Calculated properties

When Tl2SCl4Br2 in I4/mmm (on the lattice of Cs2SCl4Br2) is calculated with HLE16, the calculated smallest valence-to-conduction band gap at the same k-point is 2.445 eV.
We ran PET-OMat-S (machine-learned potential) on NbCr3CN3 in P3m1 (remark: without LO-TO splitting) and found that its ω_max(Γ) is 696 1/cm.
When TlSe-type InGaTe2 is calculated with r2SCAN meta-GGA, the mean atomic volume is 31 A^3/atom.
We ran rVV10 on NbW2Se2Te4 in P3m1, No. 156 and found that its formation enthalpy is -0.2 eV/atom.
We ran GGA-PBEsol on Rb2AuNiF6 in Fm-3m, No. 225 (fixed Rb2AgNiF6 cell) and found that its magnetic moment per atom is 0.1 μ_B/atom.
When MgNiGaO4 in Imma, No. 74 is calculated with r2SCAN+rVV10, the density of states N(E) averaged over approximately EF ± 0.4 eV is 0.135 states/eV per atom, the spin polarisation near the Fermi level is 99.45 % and the largest single-site spin moment (m_max) is 0.907 μ_B.
We ran r2SCAN+D3(BJ) on Sn3SiS4Se4 in P2/m (+1.5% biaxial strain in the (100) plane) and found that its calculated band-gap energy is 0.9 eV.
We ran GGA-PBEsol on D019 Fe3Ge and found that its length of lattice vector a is 5.058 Å, its lattice parameter c is 4.145 Å, its volumetric mass density is 8.685 g/cc, its average distance from each atom to its closest neighbor is 2.480 Å, its minimum first-shell distance around Ge is 2.529 Å and its longest Ge bond length in the first coordination shell is 2.557 Å. Experimentally, it has a = 5.174, c = 4.222 Å (DO19 (Ni3Sn type), powder, X-ray diffraction).
We ran MVS on C10H6Br2AgI4N2 in P-1 and found that its calculated band-gap energy is 0.0 eV.
When Mg2SnO4 in C2/m, No. 12 is calculated with DFT-LDA, the calculated band-gap energy is 2.4 eV.
When Sn3SSeTe in C2, No. 5 (ordered, space group C2, 71% unlike pairs) is calculated with BEEF-vdW (remark: doubtful: it includes the strain energy of another functional's geometry), the total energy with respect to the Imm2-ordered phase is -5.497 meV per atom.
We ran rev-vdW-DF2 on SbPTe3 in C2/m, No. 12 and found that its formation enthalpy is 0.0 eV/atom.